Calculated properties

We ran r2SCAN+rVV10 on MgAl2O4(100) [Fd-3m]/TiN(100) [Fm-3m] (remark: an idealized interface; this method failed its lab check) and found that its reciprocal of the frozen-ion interface capacitance per unit area is 1.5 m²/F and its clamped-ion EOT penalty is 0.5 Å.
We ran r2SCAN+rVV10 on BN(110) [F-43m]/Pd(100) [Fm-3m] (remark: an idealized interface; this method failed its lab check) and found that its reciprocal of the frozen-ion interface capacitance per unit area is -1.6 m²/F and its clamped-ion EOT penalty is -0.5 Å.
When La2O3(110) [Ia-3]/Ir(100) [Fm-3m] is calculated with r2SCAN+rVV10 (remark: an idealized interface; this method failed its lab check), the reciprocal of the frozen-ion interface capacitance per unit area is -0.8 m²/F and the clamped-ion EOT penalty is -0.3 Å.
When HfO2(10-1) [P2_1/c]/Fe(110) [Im-3m] is calculated with r2SCAN+rVV10 (remark: an idealized interface; this method failed its lab check), the reciprocal of the frozen-ion interface capacitance per unit area is -0.5 m²/F and the clamped-ion EOT penalty is -0.2 Å.
When BaZrO3(100) [Pm-3m]/Mo2N(001) [I4_1/amd] is calculated with r2SCAN+rVV10 (remark: carriers leaked into the film; an idealized interface; this method failed its lab check), the reciprocal of the frozen-ion interface capacitance per unit area is -2.2 m²/F and the clamped-ion EOT penalty is -0.7 Å.
When HfZrO4(001) [P-1]/Cu(100) [Fm-3m] is calculated with r2SCAN+rVV10 (remark: an idealized interface; this method failed its lab check), the reciprocal of the frozen-ion interface capacitance per unit area is -0.2 m²/F and the clamped-ion EOT penalty is -0.1 Å.
We ran r2SCAN+rVV10 on P42/mnm MgF2(100) on P-6m2 WC(10-10) (remark: an idealized interface; this method failed its lab check) and found that its reciprocal of the frozen-ion interface capacitance per unit area is 2.9 m²/F and its clamped-ion EOT penalty is 1.0 Å.
When ScAl3N4(010) [Cm]/MoSe2 monolayer is calculated with r2SCAN+rVV10 (remark: an idealized interface; this method failed its lab check), the reciprocal of the frozen-ion interface capacitance per unit area is 4.0 m²/F and the clamped-ion EOT penalty is 1.4 Å.
We ran r2SCAN+rVV10 on TeO2(101) [P4_12_12]/Ta(100) [Im-3m] (remark: an idealized interface; this method failed its lab check) and found that its reciprocal of the frozen-ion interface capacitance per unit area is 0.0 m²/F and its clamped-ion EOT penalty is 0.0 Å.
When P-1 HfZrO4(001) on Fm-3m TaC(100) is calculated with r2SCAN+rVV10 (remark: an idealized interface; this method failed its lab check), the reciprocal of the frozen-ion interface capacitance per unit area is -0.2 m²/F and the clamped-ion EOT penalty is -0.1 Å.
When Ca(OH)2(0001) [P-3m1]/InSe monolayer is calculated with r2SCAN+rVV10 (remark: an idealized interface; this method failed its lab check), the reciprocal of the frozen-ion interface capacitance per unit area is 9.2 m²/F and the clamped-ion EOT penalty is 3.2 Å.
We ran r2SCAN+rVV10 on SiO2(100) [P4_12_12]/FeCo(110) [Pm-3m] (remark: an idealized interface; this method failed its lab check) and found that its reciprocal of the frozen-ion interface capacitance per unit area is -1.6 m²/F and its clamped-ion EOT penalty is -0.6 Å.